{"compound": "NbZrHf2N4", "space_group": "P-6m2", "method": "GGA-PBEsol", "elastic stiffness constant C33 [GPa]": 551.0, "elastic stiffness constant C44 [GPa]": 134.3, "Poisson's ratio νH in the Hill approximation": 0.260, "speed of sound (longitudinal, polycrystalline) [km s⁻¹]": 6.782, "vt (polycrystal) [km s⁻¹]": 3.864, "ΘD (elastic) [K]": 570.7}
{"compound": "Cu3Ni2Pt", "space_group": "P-6m2", "method": "HSE", "elastic stiffness constant C33 [GPa]": 282.6, "elastic stiffness constant C44 [GPa]": 49.30, "Poisson's ratio νH in the Hill approximation": 0.330, "speed of sound (longitudinal, polycrystalline) [km s⁻¹]": 4.835, "vt (polycrystal) [km s⁻¹]": 2.435, "ΘD (elastic) [K]": 352.9}
{"compound": "ScLaCa2", "space_group": "P4mm", "method": "GGA-PBEsol", "elastic stiffness constant C33 [GPa]": 33.18, "elastic stiffness constant C44 [GPa]": 20.52, "isotropically averaged Drude plasma energy [eV]": 1.880, "in-plane Drude plasma frequency [eV]": 1.888, "unscreened plasma frequency along c [eV]": 1.864, "product of resistivity and electron mean free path, averaged over directions [10⁻¹⁶ Ω m²]": 36.79}
{"compound": "Pb4C3Ge", "space_group": "I-42m", "method": "GGA-PBEsol", "elastic stiffness constant C33 [GPa]": 106.0, "elastic stiffness constant C44 [GPa]": 53.09, "Poisson's ratio νH in the Hill approximation": 0.271, "speed of sound (longitudinal, polycrystalline) [km s⁻¹]": 3.719, "vt (polycrystal) [km s⁻¹]": 2.085, "ΘD (elastic) [K]": 249.7}
{"compound": "BSi2Sb", "space_group": "I-42d", "method": "GGA-PBEsol", "elastic stiffness constant C33 [GPa]": 149.7, "elastic stiffness constant C44 [GPa]": 80.51, "Poisson's ratio νH in the Hill approximation": 0.232, "speed of sound (longitudinal, polycrystalline) [km s⁻¹]": 6.503, "vt (polycrystal) [km s⁻¹]": 3.842, "ΘD (elastic) [K]": 480.9}
{"compound": "Ga2Cu2ScY", "space_group": "P-3m1", "method": "HSE", "elastic stiffness constant C33 [GPa]": 154.5, "elastic stiffness constant C44 [GPa]": 50.49, "Poisson's ratio νH in the Hill approximation": 0.214, "speed of sound (longitudinal, polycrystalline) [km s⁻¹]": 5.334, "vt (polycrystal) [km s⁻¹]": 3.218, "ΘD (elastic) [K]": 403.4}
{"compound": "Na2Mg2AsBi", "space_group": "P4mm", "method": "GGA-PBEsol", "elastic stiffness constant C33 [GPa]": 54.97, "elastic stiffness constant C44 [GPa]": 13.74, "Poisson's ratio νH in the Hill approximation": 0.257, "speed of sound (longitudinal, polycrystalline) [km s⁻¹]": 3.598, "vt (polycrystal) [km s⁻¹]": 2.057, "ΘD (elastic) [K]": 231.0}
{"compound": "Pt2PdFe", "space_group": "P4/mmm", "method": "HSE", "elastic stiffness constant C33 [GPa]": 308.6, "elastic stiffness constant C44 [GPa]": 115.4, "maximum spin magnetic moment on a single atom [μB]": 3.835, "Poisson's ratio νH in the Hill approximation": 0.320, "speed of sound (longitudinal, polycrystalline) [km s⁻¹]": 4.723, "vt (polycrystal) [km s⁻¹]": 2.429}